DFT results

## tetragonal K2CdI2F2 (space group #139)
r2SCAN meta-GGA results
mh* along the heaviest direction: 13.42 mₑ
energy separation to the next band at the valence band maximum: 0.00 eV
minimum interband spacing to the next-higher band over near-edge electron states: 3.00 eV
minimum energy spacing between the highest and second-highest valence bands near the band edge: 0.00 eV

## monoclinic indium zirconium fluoride (InZrF7) (space group #4)
r2SCAN+rVV10 results
remark: or more
mh* along the heaviest direction: 50 mₑ

## geikielite (MgTiO3) (space group R-3)
r2SCAN+rVV10 results
mh* along the heaviest direction: 4.84 mₑ
energy separation to the next band at the valence band maximum: 0.28 eV
minimum interband spacing to the next-higher band over near-edge electron states: 0.02 eV
minimum energy spacing between the highest and second-highest valence bands near the band edge: 0.00 eV

## cubic cesium sodium thallium fluoride (Cs2NaTlF6) (space group #225)
r2SCAN meta-GGA results
mh* along the heaviest direction: 17.31 mₑ
energy separation to the next band at the valence band maximum: 0.00 eV
minimum interband spacing to the next-higher band over near-edge electron states: 4.55 eV
minimum energy spacing between the highest and second-highest valence bands near the band edge: 0.00 eV

## Pb3(BO3)2 (space group C2/m)
r2SCAN meta-GGA results
mh* along the heaviest direction: 5.48 mₑ
energy separation to the next band at the valence band maximum: 0.82 eV
minimum interband spacing to the next-higher band over near-edge electron states: 0.41 eV
minimum energy spacing between the highest and second-highest valence bands near the band edge: 0.48 eV
splitting between the spin-up and spin-down conduction band minima: 0.00 eV
energy separation between the VBM and the opposite-spin valence band edge: 0.00 eV

## tetragonal LiGeBO4 (space group #82)
r2SCAN+rVV10 results
mh* along the heaviest direction: 9.61 mₑ
energy separation to the next band at the valence band maximum: 0.39 eV
minimum interband spacing to the next-higher band over near-edge electron states: 2.83 eV
minimum energy spacing between the highest and second-highest valence bands near the band edge: 0.05 eV
splitting between the spin-up and spin-down conduction band minima: 0.00 eV
energy separation between the VBM and the opposite-spin valence band edge: 0.00 eV

## elpasolite cesium sodium bismuth chloride
r2SCAN+rVV10 results
mh* along the heaviest direction: 2.81 mₑ
energy separation to the next band at the valence band maximum: 0.88 eV
minimum interband spacing to the next-higher band over near-edge electron states: 0.62 eV
minimum energy spacing between the highest and second-highest valence bands near the band edge: 0.56 eV

## InAlF6 (space group R-3)
r2SCAN+rVV10 results
mh* along the heaviest direction: 6.88 mₑ
energy separation to the next band at the valence band maximum: 0.12 eV
minimum interband spacing to the next-higher band over near-edge electron states: 5.00 eV
minimum energy spacing between the highest and second-highest valence bands near the band edge: 0.00 eV

## 3R-AgScO2
r2SCAN+rVV10 results
mh* along the heaviest direction: 1.27 mₑ
energy separation to the next band at the valence band maximum: 1.13 eV
minimum interband spacing to the next-higher band over near-edge electron states: 2.05 eV
minimum energy spacing between the highest and second-highest valence bands near the band edge: 1.03 eV
splitting between the spin-up and spin-down conduction band minima: 0.00 eV
energy separation between the VBM and the opposite-spin valence band edge: 0.00 eV

## tetragonal thallium aluminum fluoride (TlAlF6) (space group #84)
r2SCAN+rVV10 results
mh* along the heaviest direction: 26.39 mₑ
energy separation to the next band at the valence band maximum: 0.23 eV
minimum interband spacing to the next-higher band over near-edge electron states: 1.66 eV
minimum energy spacing between the highest and second-highest valence bands near the band edge: 0.09 eV

## rhombohedral potassium hexafluoroiodate (KIF6) (space group #148)
r2SCAN meta-GGA results
mh* along the heaviest direction: 9.69 mₑ
energy separation to the next band at the valence band maximum: 2.42 eV
minimum interband spacing to the next-higher band over near-edge electron states: 0.02 eV
minimum energy spacing between the highest and second-highest valence bands near the band edge: 2.27 eV

## tetragonal Na2CdBr2F2 (space group #139)
r2SCAN meta-GGA results
mh* along the heaviest direction: 2.60 mₑ
energy separation to the next band at the valence band maximum: 0.31 eV
minimum interband spacing to the next-higher band over near-edge electron states: 2.90 eV
minimum energy spacing between the highest and second-highest valence bands near the band edge: 0.00 eV

## orthorhombic lead aluminate (PbAl2O4) (space group #40)
r2SCAN meta-GGA results
mh* along the heaviest direction: 12.81 mₑ
energy separation to the next band at the valence band maximum: 0.30 eV
minimum interband spacing to the next-higher band over near-edge electron states: 0.69 eV
minimum energy spacing between the highest and second-highest valence bands near the band edge: 0.18 eV
splitting between the spin-up and spin-down conduction band minima: 0.00 eV
energy separation between the VBM and the opposite-spin valence band edge: 0.00 eV

## monoclinic gallium iodide (Ga2I3) (space group #14)
r2SCAN+rVV10 results
mh* along the heaviest direction: 4.43 mₑ
energy separation to the next band at the valence band maximum: 0.26 eV
minimum interband spacing to the next-higher band over near-edge electron states: 0.00 eV
minimum energy spacing between the highest and second-highest valence bands near the band edge: 0.00 eV
splitting between the spin-up and spin-down conduction band minima: 0.00 eV
energy separation between the VBM and the opposite-spin valence band edge: 0.00 eV

## rhombohedral lutetium bismuth chloride (LuBiCl6) (space group #148)
r2SCAN+rVV10 results
mh* along the heaviest direction: 2.69 mₑ
energy separation to the next band at the valence band maximum: 0.40 eV
minimum interband spacing to the next-higher band over near-edge electron states: 0.19 eV
minimum energy spacing between the highest and second-highest valence bands near the band edge: 0.29 eV

## cubic ordered TlIn0.5Ga0.5F3 (space group #225)
r2SCAN+rVV10 results
mh* along the heaviest direction: 3.82 mₑ
energy separation to the next band at the valence band maximum: 2.83 eV
minimum interband spacing to the next-higher band over near-edge electron states: 1.01 eV
minimum energy spacing between the highest and second-highest valence bands near the band edge: 2.67 eV